DFT results

Q: What does DFT (r2SCAN) give for Ti3Si2 in P4/mbm?
A: The formation enthalpy is -0.8 eV per atom.

Task: estimate the r²SCAN+rVV10 result for Sc5Hf6B10C6 in P-3m1.
Answer: formation enthalpy -1.0 eV per atom

Q: What does DFT (r2SCAN) give for K2La2ZrO6 in Cmcm?
A: The formation enthalpy is -3.1 eV per atom.

Task: estimate the DFT (r2SCAN) result for MnTaN in P4/nmm.
Answer: formation enthalpy -0.8 eV per atom

Task: estimate the r²SCAN+rVV10 result for Hg5Al2Te8 in I-4m2.
Answer: formation enthalpy -0.3 eV per atom

Q: What does DFT (r2SCAN) give for 2H-BaNiO3?
A: The formation enthalpy is -2.0 eV per atom.

Task: estimate the r²SCAN+rVV10 result for BeIn4Ga2F8 in I-4m2.
Answer: formation enthalpy -2.1 eV per atom

Q: What does DFT (r2SCAN) give for Ca2Bi2O7 in Fd-3m?
A: The formation enthalpy is -1.8 eV per atom.

Q: What does DFT (r2SCAN) give for rock-salt HfC in Fm-3m?
A: The formation enthalpy is -1.1 eV per atom.
Experiment gives HfC (Fm-3m) a formation enthalpy of -1.192 eV/atom (298 K).

Q: What does DFT (r2SCAN) give for HfRuRh2In2 in P4/nmm?
A: The formation enthalpy is -0.7 eV per atom.

Task: estimate the DFT (r2SCAN) result for Hf9ZnSn2 in P4/mmm.
Answer: formation enthalpy -0.2 eV per atom

Task: estimate the DFT-PBEsol result for W6RuC7 in P-6m2.
Answer: formation enthalpy -0.1 eV per atom

Task: estimate the DFT (r2SCAN) result for Hf2WC3 in P6_3/mmc.
Answer: formation enthalpy -0.8 eV per atom

Task: estimate the DFT (r2SCAN) result for Hf4Ta2GaC5 in P63/mmc.
Answer: formation enthalpy -0.9 eV per atom

Task: estimate the DFT (r2SCAN) result for WO3 in P2_1/c.
Answer: formation enthalpy -2.3 eV per atom
When WO3 (monoclinic, P21/c) is measured, the formation enthalpy is -842.7 kJ/mol, or -2.184 eV/atom (298 K).

Q: What does DFT-PBEsol give for Ca2IrTaO6 in P2_1/c?
A: The formation enthalpy is -2.5 eV per atom.